DFT results

compound & space group & system & functional & theoretical Eg [eV] & experimental value \\
\hline
wurtzite GaAs & P63mc & (10-10) surface, 3.5 Å film & HSE06@PBE & 2.5 & bulk GaAs (cubic, F-43m): band gap 1.42 eV (direct) \\